Simulation summary

formula	space group	method	electron density of states mass [m_e]	effective density of conduction states at 300 K [per cm³]	distance to the next conduction band of its spin [eV]	hole mass [m_e]	hole density of states mass [m_e]	effective density of valence states at 300 K [per cm³]
hexagonal Co3O8Ti	P6_3mc	r2SCAN+U	19	2.1e+21	0.00	18	22	2.7e+21